First-principles data

formula & space group & case & method & result \\
\hline
tetragonal PdAu₉Ag₂ & No. 123 & - & vdW-DF2 & DOS within ~0.4 eV of E_F 0.295 states/eV per atom \\
tetragonal Mg₂WRh₃ & No. 123 & Zn_{Mg} defect, 1 in 8 & r²SCAN & DOS within ~0.4 eV of E_F 0.574 states/eV per atom \\
trigonal Ti₆Ge₂Si & No. 157 & - & HSE & DOS within ~0.4 eV of E_F 0.433 states/eV per atom \\
tetragonal Ca₄Sn₂N & No. 141 & P_{N} defect, 1 in 4 & HSE12s & DOS within ~0.4 eV of E_F 0.414 states/eV per atom \\
BaMg2Ga6 & Immm & K substituting for Ba, 1 in 4 & r²SCAN & DOS within ~0.4 eV of E_F 0.308 states/eV per atom \\
orthorhombic Fe₂Co₂PtNi₃ & No. 25 & neutral Vac_{Co} defect (next to 2 Co, 4 Fe, 4 Ni and 2 Pt), 32-atom cell & GGA-PBEsol & DOS within ~0.4 eV of E_F 0.897 states/eV per atom; spin polarization near E_F -44.77 %; total spin moment per cell 43.22 Bohr magnetons; maximum atom-resolved spin moment 2.965 Bohr magnetons \\
cubic Zr₂AgS₄ & No. 227 & - & vdW-DF-cx & DOS within ~0.4 eV of E_F 0.410 states/eV per atom \\
tetragonal Ba₂Sc₂Sb₂P & No. 139 & - & HSE & DOS within ~0.4 eV of E_F 0.734 states/eV per atom \\
Hf6C5 & R-3m & neutral Hf interstitial, 33-atom cell & GAM & DOS within ~0.4 eV of E_F 0.425 states/eV per atom \\
La4Y2SbP3 & Amm2 & - & GGA-PBEsol & DOS within ~0.4 eV of E_F 0.772 states/eV per atom; E_mix (ref. La₂YSb₂ and La₂YP₂, both P4/mbm) 20.49 meV per atom \\
monoclinic Ti₅VC₂N₄ & No. 8 & W_{Ti} defect (site 4 of 5), 1 in 15 & LDA & DOS within ~0.4 eV of E_F 0.408 states/eV per atom \\
Pd5AuIn4 & P4/mmm & - & r2SCAN+D3(BJ)+SOC & DOS within ~0.4 eV of E_F 0.314 states/eV per atom \\
tetragonal iridium & No. 139 & Nb_{Ir} defect, 1 in 36 & GGA-PBEsol & DOS within ~0.4 eV of E_F 0.908 states/eV per atom \\
cubic CaFe₄Sb₁₂ & No. 204 & neutral Vac_{Sb} defect, 34-atom cell & r²SCAN & DOS within ~0.4 eV of E_F 0.445 states/eV per atom; spin polarization near E_F -48.94 %; total spin moment per cell 8.505 Bohr magnetons; maximum atom-resolved spin moment 2.461 Bohr magnetons \\
Ni3Ti-type TiPd₃ & - & Sb_{Pd} defect (site 2 of 2), 1 in 36 & r²SCAN & DOS within ~0.4 eV of E_F 0.687 states/eV per atom \\
tetragonal PbOsO₃ & No. 141 & - & HSE & DOS within ~0.4 eV of E_F 0.443 states/eV per atom \\
Sc4CN & P2/m & neutral Sc vacancy (next to 1 C and 2 N), 24-atom cell & r²SCAN & DOS within ~0.4 eV of E_F 0.685 states/eV per atom \\
orthorhombic AuAg₄Al & No. 65 & - & HSE & DOS within ~0.4 eV of E_F 0.253 states/eV per atom \\
hexagonal Mg₃Pd₂Ag₃ & No. 189 & - & r²SCAN & DOS within ~0.4 eV of E_F 0.310 states/eV per atom \\
monoclinic Sn₃TeSe₃ & No. 11 & - & BEEF-vdW & DOS within ~0.4 eV of E_F 0.383 states/eV per atom \\
orthorhombic RhPtAl₂ & No. 65 & neutral Rh_{Al} defect, 32-atom cell & MS-PBEl & DOS within ~0.4 eV of E_F 0.309 states/eV per atom \\
orthorhombic FePt₆Ni₅ & No. 65 & - & r2SCAN+rVV10 & DOS within ~0.4 eV of E_F 0.874 states/eV per atom; spin polarization near E_F -57.03 %; maximum atom-resolved spin moment 3.427 Bohr magnetons \\
Ta3Nb5 & Im-3m & - & GGA-PBEsol & DOS within ~0.4 eV of E_F 1.382 states/eV per atom; isotropic shear modulus μ (Hill approximation) 47.06 GPa; VRH-averaged elastic modulus E 130.5 GPa; c11 277.0 GPa; c12 148.6 GPa; c44 38.15 GPa \\
θ-Al₂Cu & No. 140 & Ir_{Cu} defect, 6.25% Ir & r²SCAN & DOS within ~0.4 eV of E_F 0.349 states/eV per atom \\